Simulation summary

| formula | theory | remark | ETS − EIS, with the reactants adsorbed separately as the initial state [eV] |
|---|---|---|---|
| the reaction CH3C(C)CC(CH3)CHO* + O* → CH3C(C)CC(CH3)CO* + OH* on Ru(10-11) | optB88-vdW//rev-vdW-DF2 | the same calculation in rev-vdW-DF2 missed its lab check; a lower path, on which other bonds change too, may exist | 1.50 |
| H₂O* + F* -> HF* + OH* on Mo (321) | r2SCAN+rVV10//rev-vdW-DF2 | the same calculation in rev-vdW-DF2 missed its lab check | 0.65 |